1. otherwise clean InP(001)-2×4 with mixed dimers, reaction AsH2C(CH3)3(g) + CH3* → AsHC(CH3)3* + CH4(g) (exchange with a surface group; the molecule's H atom bonds to the surface group's C atom, and the rest of the molecule stays on the surface) at a surface In atom, a neighbouring P bears H, 2.77 nm² cell: r2SCAN+rVV10 ΔZPE‡ (transition state minus adsorbed state) -0.09 eV, zero-point vibrational energy (ZPVE) correction to the TS energy, relative to the separated reactants -0.08 eV, ZPE(adsorbed state before reaction) − ZPE(separated reactants) 0.01 eV, zero-point vibrational contribution to the energy of reaction, from isolated reactants to isolated products 0.04 eV
2. five-coordinate site of ScF₃(100), reaction ScCl* + 2 F* → Sc vacancy + ScF2Cl(g) at a top Sc atom (originally bonded to 5 F), 1.62 nm² surface cell: rev-vdW-DF2//r2SCAN+rVV10 (remark: not checked against measurements; the vacancy's form may be peculiar to r2SCAN+rVV10) energy required for desorption of the etch product 5.07 eV
3. reduced-density amorphous InGaZnO₄ (ρ = 4.75 g cm⁻³), O atom (bonded to 1 In and 2 Zn at 1.80 to 2.12 Å), pristine, quenched model 7: r2SCAN with semicore states (remark: such values missed their lab check; a learned potential made the glass; the sign means little, as η is near 1) oxygen-17 quadrupolar coupling C_Q 5.01 MHz
4. gas-phase dissociative ionization e⁻ + Ir(MeCp)2 → Ir(MeCp) + MeCp⁺ + 2 e⁻: B2GP-PLYP-D3(BJ)//ωB97X-D3(BJ) (remark: not checked against measurements; a ground state's spin is unsure) thermochemical reaction threshold ΔE(0 K) 12.86 eV
5. step IrF* + H* ⟶ HF* + Ir* on the Ir(211) slab: RPBE//rev-vdW-DF2 (remark: this method puts whole depositions too far uphill) energy change of the surface reaction, each species adsorbed on its own 1.24 eV
6. TiN(111), with a full layer of O in the places of the next N, and H on one O in three, reaction Mo(MeCp)(CO)2(NO) → Mo(MeCp)(CO)(NO)* + CO (Mo(MeCp)(CO)2(NO) = dicarbonyl(methylcyclopentadienyl)(nitrosyl)molybdenum), 0.93 nm² cell: r2SCAN+rVV10 (remark: not checked against measurements) E(adsorbed products) − E(separated reactants) 0.32 eV, ΔE_rxn (separated reactants → separated products) 0.60 eV, annealed-surface reaction energy, separated reactants to separated products 0.49 eV, energy required to desorb the gaseous product 0.28 eV
7. cubic diamond (C), Cl interstitial defect: r2SCAN with HSE06 band edges (remark: a lower state may be missing) highest thermodynamically stable charge state 1 e, q_min (lowest stable charge state) -1 e
8. F interstitial in 1:4:1 (In:Ga:Zn) amorphous In-Ga-Zn oxide, site occupied as fluoride at defect charge -1, F bound 1.84 Å from Ga and 2.44 Å from Zn, electron chemical potential at the CBM, ½F₂ reference state: DFT (r2SCAN) (remark: a learned potential made the glass; not checked against measurements; one site in one model) E_f (q = -1) -3.88 eV